Computed values

compound, space group, theory, remark, result
YAlGeO5, Pbam, r²SCAN, -, "electrons per atom (filled shells, Ge 4p) 1.0; band centre from the valence band top (filled shells, Ge 4p) -4.43 eV; electrons per atom (filled shells, O 2p) 5.0; band centre from the valence band top (filled shells, O 2p) -2.34 eV"
Pt3Cu3Zn2, Pmmm, r²SCAN, -, calculated band gap with spin-orbit coupling 0.00 eV
Ti5SiSb2, I4/mcm, r²SCAN, -, "electrons per atom (filled shells, Ti 3d) 3.1; band centre from the Fermi level (filled shells, Ti 3d) -1.60 eV; electrons per atom (filled shells, Si 3p) 3.1; band centre from the Fermi level (filled shells, Si 3p) -3.67 eV; electrons per atom (filled shells, Sb 5s) 1.5; band centre from the Fermi level (filled shells, Sb 5s) -10.51 eV"
TlSrTbBr6, P-31c, r²SCAN+rVV10, -, volume 37.3 Å³ per atom
Ba3In4Mg4, Immm, r²SCAN, -, energy of formation -0.40 eV per atom
D022 TaAl3, I4/mmm, r²SCAN, -, "electrons per atom (filled shells, Ta 5d) 4.6; band centre from the Fermi level (filled shells, Ta 5d) -2.42 eV; electrons per atom (filled shells, Al 3p) 2.1; band centre from the Fermi level (filled shells, Al 3p) -4.20 eV"
AlAuNiTi, F-43m, r²SCAN, -, volume 14.6 Å³ per atom
Al9CaSr4, R-3m, r²SCAN, -, elastic constant (C11) 98.7 GPa; elastic constant (C12) 20.5 GPa; elastic constant (C13) 21.0 GPa; elastic constant (C33) 95.8 GPa; elastic constant (C44) 29.5 GPa; elastic constant (C14) 9.6 GPa
ScHfRhIr, F-43m, r²SCAN, "metallic, and in good metals electrons carry most of the heat", bulk over shear modulus 6.53; longitudinal sound speed 4.20 km/s; transverse sound speed 1.50 km/s; mean sound speed 1.70 km/s; Debye temperature 197 K; minimum lattice thermal conductivity 0.61 W/(m K)
Ge3WY, P63/mmc, r²SCAN, -, calculated band gap with spin-orbit coupling 0.00 eV
ZrTe5, Cm, r²SCAN+rVV10, -, elastic constant (C11) 52.6 GPa; elastic constant (C12) 16.6 GPa; elastic constant (C13) 3.7 GPa; elastic constant (C22) 84.8 GPa; elastic constant (C23) 9.2 GPa; elastic constant (C33) 29.9 GPa
In3Pt4Sc, I4/mmm, r²SCAN, -, mean Bader charge (Sc) 1.70 e; mean Bader charge (Pt) -1.06 e; mean Bader charge (In) 0.84 e
InSr2Zn2, Cmmm, r²SCAN, -, unscreened plasma energy of free electrons 4.87 eV; least unscreened plasma energy over polarisations 2.89 eV; lowest plasmon 10.41 eV; plasmonic quality −ε1/ε2 at 633 nm 0.79; sunlight absorbed by an opaque piece 32 %; daylight through a 10 nm film 44 %
Ba2F11Ni2Rb, I4/mmm, r²SCAN+U, -, "electrons per atom (filled shells, F 2p) 5.7; band centre from the valence band top (filled shells, F 2p) -2.55 eV"
Co2Ni5Pt5, C2/m, r²SCAN, -, calculated band gap 0.00 eV
C16H28N10O10Zn, P-1, r²SCAN+rVV10, -, electron density of states mass 12 m_e; effective density of conduction states at 300 K 1.1e+21 per cm³; distance to the next conduction band 0.05 eV; hole mass 5.9 m_e; hole density of states mass 9.8 m_e; effective density of valence states at 300 K 7.7e+20 per cm³